Computed values

r2SCAN+U+V gives double perovskite Sr2CrOsO6 (No. 148) (element: Cr) an average linear-response Hubbard U (r2SCAN) of 6.21 eV and a mean linear-response V (metal–ligand, r2SCAN) of 1.37 eV. r2SCAN meta-GGA predicts that cubic CaVO2 (No. 227) has a G of 96 GPa and a Young's modulus of 238 GPa.